{"formula": "threefold-coordinated Ga with a dangling bond, bonded to two Sb and one O, near the interface of Al2O3 on the Ga-terminated GaSb(001) surface", "case": "0.2 Å into the GaSb from interface 1, the upper cation-terminated (001) face of GaSb against Al2O3, total charge 0, reaction: Ga• + H2O → Ga-OH + H", "xc": "HSE", "remark": "one path at one site in one model; the released atom ends up bonded, not free; the reactants have a lower arrangement; the products have a lower arrangement; not checked against measurements", "reaction energy (final less initial state) [eV]": -0.38}
{"formula": "one Se atom on free-standing monolayer h-BN with a Stone–Wales defect", "case": "site reached on arriving from above, the relaxed defect's two sides being inequivalent and one designated upper", "xc": "HSE06-D3(BJ) on r2SCAN+rVV10 geometries", "remark": "bonds of the sheet break open; the atom heals the defect", "calculated gap between the filled and empty levels at Γ (in a periodic sheet of 72 atoms) [eV]": 3.94}
{"formula": "reaction (MeCp)* → cyclo[C(CH3)CHCCHCH]* + H* on Al-terminated D023-ZrAl3(110)", "xc": "RPBE//rev-vdW-DF2", "activation barrier from the adsorbed reactant [eV]": 1.37}
{"formula": "iron palladium", "sg": "P4/mmm", "case": "decohesion between adjacent (001) planes, Strukturbericht L1_0, initial layer spacing d = 1.86 Å across the cut, half-crystals ending in Fe and Pd respectively", "xc": "GGA-PBEsol", "density of broken bonds [per nm²]": 56.2, "longitudinal elastic stiffness along the plane's normal [GPa]": 297}
{"formula": "TiBr4···CH3SH precursor complex on the gas-phase protolysis pathway to Ti(CH3S)Br3 + HBr", "case": "S = 0", "xc": "PBE0-D3(BJ)//ωB97X-D3(BJ)", "remark": "not checked against measurements", "enthalpy at 298 K relative to the separated reactants [kJ/mol]": -37.9}
{"formula": "gaseous TiCpCl2", "case": "name: dichloro(cyclopentadienyl)titanium", "xc": "binary-encounter-Bethe (BEB) theory on G0W0 levels//ωB97X-D3(BJ)", "remark": "not checked against measurements", "peak total electron-impact ionization cross section [Å²]": 22.1, "electron energy at the peak of the ionization cross section [eV]": 72}
{"formula": "amorphous In-Ga oxide (In:Ga = 2:1)", "case": "O atom (bonded to 2 In and 2 Ga; to 2 In and 1 Ga without the defect; 3.68 Å from the defect) at interstitial H (charge -1; as H on metal; nearest metals In at 1.8 Å, In at 2.0 Å, Ga at 2.4 Å, Ga at 3.3 Å and Ga at 3.6 Å)", "xc": "LAK on r2SCAN geometries", "remark": "such values missed their lab check; a learned potential made the glass; usually not the lowest form at this charge", "quadrupole coupling C_Q of ¹⁷O [MHz]": 1.95}
{"formula": "elementary step Ru(CH2CHCHCH2)(CO)3* → Ru(CO)3* + CH2CHCHCH2* on Ru(0001) in the presence of 1.9 preadsorbed CH2CHCHCH2 per nm²", "case": "simulation cell of 1.59 nm² in the surface plane", "xc": "harmonic transition-state theory on rev-vdW-DF2", "remark": "this method missed its lab check on clean surfaces' barriers; may be too fast, as any rise to the separated fragments isn't counted", "log10 of the reaction probability per collision from the gas (300 °C, if the layer doesn't block it)": 0.0}
{"formula": "single Al adatom at an Sb-substituted A-type step of Al(111), with every second edge atom replaced by Sb", "xc": "RPBE", "remark": "the adatom is metastable, as it's lower once it enters or rearranges the surface; the added element's arrangement is assumed", "energy at the step's foot relative to the terrace [eV]": -0.408}
{"formula": "short-circuited CoSi2/o-Hf0.5Zr0.5O2/CoSi2 heterostructure (polar Pca2_1 phase, Si-terminated electrodes, all layers (001)-oriented)", "case": "8 cation planes thick, ordered alloy, fluorite-type CoSi2 strained to fit the film, abrupt single-domain model, polarization counted from cubic fluorite, with 1/2 O removed for each outermost cation at its top interface, polarized toward the top interface, at the interface that the polarization points away from", "xc": "r2SCAN+rVV10", "remark": "not checked against measurements; the electrode is strained by up to 5.1%", "areal density of contacts from the film's O to the electrode's Si [per nm²]": 7.6, "shortest length of contacts from the film's O to the electrode's Si [Å]": 1.68, "mean length of contacts from the film's O to the electrode's Si [Å]": 1.68, "areal density of contacts from the film's Zr to the electrode's Si [per nm²]": 11.4, "shortest length of contacts from the film's Zr to the electrode's Si [Å]": 3.14, "mean length of contacts from the film's Zr to the electrode's Si [Å]": 3.30}
{"formula": "As dangling bond (backed by one As, one Ga and one In) with added SH near the interface of Al2O3 on As-terminated In0.5Ga0.5As(001)", "case": "1.3 Å into In0.5Ga0.5As from its As-terminated (001) underside, which forms interface 2 with Al2O3", "xc": "HISS", "remark": "one site in one model; a metastable level in HSE06; a lower structure may be missing; the passivant doesn't stay bonded at the defect; the defect moves or rebonds away from this site; its depth differs with its charge; the same calculation in HSE06 missed its lab check", "transition level above valence band of In0.5Ga0.5As (-1/-2) [eV]": 0.70}
{"formula": "diffusion of the interstitial Cu along the Σ5 (210)[001] symmetric tilt grain boundary in rock-salt ZrN", "xc": "GGA-PBEsol", "remark": "not checked against measurements", "migration barrier (along [001]) [eV]": 0.98, "migration barrier (along [1-20]) [eV]": 4.85, "migration barrier in the easiest direction minus the bulk's [eV]": 0.09, "migration barrier in the easiest direction minus the bulk's, plus the segregation energy [eV]": -7.32}
{"formula": "the reaction chd* → cyclo[CH2CHCHCHCHCH]* + H* on Mo(110) precovered with 2.9 (CH3)3CN per nm²", "case": "1.75 nm² cell, chd: 1,3-cyclohexadiene", "xc": "harmonic transition-state theory on rev-vdW-DF2", "remark": "this method missed its lab check on clean surfaces' barriers; any barrier to entering the layer is left out; may be too fast, as any rise to the separated fragments isn't counted", "log10 of the reaction probability per collision from the gas (300 °C, if the layer doesn't block it)": 0.0}
{"formula": "HfO2:Ti (Pca2₁, Ti on 12.5% of cation sites)", "case": "film constrained in plane to the (111) net of the polar phase, biaxially strained by -2%, own lowest-energy orientation, alloy modeled by one Hf28Ti4O64 SQS", "xc": "r2SCAN+rVV10", "remark": "not checked against measurements", "energy relative to the polar Pca21 film [meV per formula unit]": 0.0}
{"formula": "clean Co(0001)", "case": "surface Co atom (bonded to 9 Co, and to C and Al of the adsorbate; 0.1 Å above the adsorbate-free surface's top heavy atom) beside the adsorbed product of the step AlMe* → Al* + Me* (earlier: AlMe3 monomer dissociates at its bond to Me, then the fragment gives Me to the face), at a coverage of 1.19/nm²", "xc": "PBEsol ΔSCF on r2SCAN+rVV10 geometries", "remark": "its lab check passed, but had no case like this; the product may have lower forms; about the mean of a spin-split line", "core-level Co 2p3/2 binding-energy shift (relative to the substrate's own line) [eV]": -0.20}
{"formula": "amorphous 1:4:1 indium-gallium-zinc oxide", "case": "H atom (of a hydroxyl; nearest O at 0.983 and 1.88 Å; its O has Ga at 1.91 Å (which has 4 O), Ga at 1.93 Å (5 O)) at interstitial H (charge +1; as a hydroxyl; nearest metals Ga at 2.4 Å, Ga at 2.4 Å, Ga at 2.8 Å, Zn at 2.9 Å and Ga at 3.0 Å)", "xc": "HSE06 on r2SCAN geometries", "remark": "such values missed their lab check, which had only other elements; a learned potential made the glass", "quadrupole coupling C_Q of ²H [MHz]": 0.240, "field-gradient asymmetry η": 0.08}
{"formula": "P-site-doped AlP (F-43m) with 3.8×10²⁰ Se atoms per cm³ (1.56% of that sublattice)", "case": "periodically doped with neutral impurities, r2SCAN cell parameters from before doping, excluding SOC", "xc": "LAK on r2SCAN geometries", "remark": "the same calculation in HSE06 missed its lab check", "Fermi level above the valence band edge [eV]": 2.597, "optical effective mass of the electrons [m_e]": 0.416, "unscreened plasma energy [eV]": 1.12}
{"formula": "HfO2/SiO2/Si0.75Ge0.25(001) (channel strained to Si)", "case": "Hf atom (bonded to 6 O at 1.97 to 2.20 Å; 4.9 Å into the amorphous HfO2 from the SiO2/HfO2 interface nearest the channel's upper face) in a stack", "xc": "r2SCAN ΔSCF on HSE06 geometries", "remark": "atoms' shifts narrowly missed their lab check; one small model of the interface; the alloy is an ordered stand-in; a final state kept from drawing electrons into an empty level; the frozen core made Hf's shifts 21% too large in test molecules", "core-level Hf 4f binding-energy shift (relative to the mean line inside the amorphous HfO2) [eV]": 0.05}
{"formula": "bare CoSi2(111), ending in a Si-Co-Si trilayer", "case": "ordered monolayer of the amine C4H11N (R-NH2 → RNH2*, R = butyl), 3.28 molecules/nm², 2 per cell", "xc": "optB88-vdW on rev-vdW-DF2 geometries", "remark": "not checked against measurements; noisy by about 0.05 eV", "work function of the uncoated surface [eV]": 5.31}
{"formula": "amorphous ternary oxide containing indium and gallium in a mole ratio of 1 to 2", "case": "Ga atom (bonded to 6 O; 3.65 Å from the defect) at interstitial H (charge -1; as a hydroxyl; nearest metals Ga at 2.4 Å, Ga at 2.6 Å, In at 2.6 Å, Ga at 2.7 Å and In at 3.0 Å)", "xc": "r²SCAN", "remark": "not checked against measurements; a learned potential made the glass; metals trap two of the electrons, and in HSE06 such forms are almost never as stable as charge +1; without the cell's charged background, about 0.2 eV higher per unit of positive charge; with the core hole its sign may differ", "initial-state Ga 1s binding-energy shift (relative to its element's mean in the defect-free film) [eV]": -0.09, "initial-state Ga 1s binding-energy shift (relative to the same atom without the defect) [eV]": 0.08}
{"formula": "CdS", "sg": "F-43m", "case": "in tension along [100], other stresses relaxed", "xc": "r²SCAN", "transverse strain (along [010], at 15% tensile strain) [%]": -5.9, "transverse strain (along [010], at 17.5% tensile strain) [%]": -6.7, "transverse strain (along [010], at 20% tensile strain) [%]": -7.4, "transverse strain (along [010], at 22.5% tensile strain) [%]": -8.1}
{"formula": "amorphous 4:1:1 indium-gallium-zinc oxide", "case": "O atom (bonded to 3 In and 1 Zn; 2.70 Å from the defect) at two interstitial H from a split H2 (charge 0; as one H on metal and a hydroxyl; the metals nearest to either H are In at 1.8 Å, In at 2.6 Å, In at 2.6 Å, In at 2.6 Å and In at 2.7 Å)", "xc": "LAK on r2SCAN geometries", "remark": "such values missed their lab check; a learned potential made the glass", "quadrupole coupling C_Q of ¹⁷O [MHz]": -3.17}
{"formula": "β-Si3N4(0001) (OH: 6.0 nm⁻², NH: 6.0 nm⁻²)", "case": "band of the torsion of CH3 bonded to N (mixed with the skeletal bend at Hf bonded to three N and O; 3 modes per cell) at the reacting site after the step O-H* + Hf(NMe2)4 → O-Hf(NMe2)3* + HNMe2, lateral cell size 1.5 nm²", "xc": "GGA-PBEsol", "remark": "not checked against measurements; the product may have lower forms; less sure, as it couples to atoms that were held; rough, from few k-points", "infrared intensity (per cell, summed over both in-plane directions) [km/mol]": 25}
{"formula": "substitutional Cu on the Al site at the RuAl(110)/Ti(0001) coincidence interface", "case": "one solute atom per 1.26 nm², with Ti strained -2.2% and -4.2% to fit a 10:18 surface-cell match at 5.3° rotation", "xc": "RPBE", "remark": "the same calculation in r2SCAN missed its lab check; an idealized interface, with no sites tried inside the Ti; a lower structure may exist; a lower, rearranged form isn't counted; the conductor would break within itself first", "Rice-Wang change in the work of separation per solute atom (negative if embrittling) (solute on the RuAl fracture surface) [eV]": 0.33}